DFT results

Task: estimate the r²SCAN+rVV10 result for Pb_Na (site 1 of 2) in Na4TlI5 [Immm, no. 71] (1/12 substitution).
Answer: cell spin magnetic moment 1 Bohr magnetons and max. atomic spin moment ms 0.415 Bohr magnetons

Q: What does MS0 give for an Ag2InBS4(100) slab [I-4, no. 82] (thickness t = 13.9 Å) (remark: doubtful: it includes the strain energy of another functional's geometry)?
A: The surface energy is 0.59 J m⁻².

Q: What does DFT (PBEsol) give for O_i^{0} in Na2Al2SSe3 [C2, no. 5] (supercell size: 48 atoms, reference: pure elements)?
A: The E_f is -1.47 eV.

Task: estimate the DFT (PBEsol) result for a Nb2WTiO8(010) slab [Cmmm, no. 65] (thickness t = 10.3 Å).
Answer: surface energy 1.05 J m⁻²

Q: What does HSE06 hybrid DFT give for B20 PtAl [P213] (remark: doubtful)?
A: The N(E) within ~0.4 eV of EF is 0.159 states/eV per atom.

Q: What does MACE-MPA-0 (machine-learned potential) give for a ZrPtGe(001) slab [Pnma, no. 62] (thickness t = 7.7 Å)?
A: The surface energy is 1.85 J m⁻².

Task: estimate the PET-OMat-S (machine-learned potential) result for a neutral V-on-Ge antisite in VCrMnGe [F-43m] (32-atom cell, from the pure elements).
Answer: E_f -0.04 eV

Task: estimate the DFT (PBEsol) result for V_Te^{0} in Hg4SSeTe2 [I-42m, no. 121] (supercell size: 32 atoms, reference: pure elements).
Answer: E_f 2.32 eV